Simulation summary

formula, space group, functional, lattice thermal conductivity along the a axis at room temperature from the Boltzmann transport equation with r2SCAN [W/(m·K)], "lattice contribution to the thermal conductivity along b at room temperature (Boltzmann transport, r2SCAN meta-GGA) [W/(m·K)]", c-axis lattice thermal conductivity at room temperature from the Boltzmann transport equation with r2SCAN [W/(m·K)], thermal-conductivity-weighted median phonon mean free path at room temperature from r2SCAN BTE calculations [nm], "directionally averaged lattice thermal conductivity κl at room temperature for a monoisotopic composition (Peierls–Boltzmann equation, r2SCAN) [W/(m·K)]", four-phonon (4ph) share of scattering among the phonons responsible for heat transport at room temperature from the Peierls–Boltzmann equation in r2SCAN [%]
O6 Te1 Y2, P212121, r2SCAN meta-GGA, 4.64, 4.22, 4.16, 47.1, 4.36, 3.0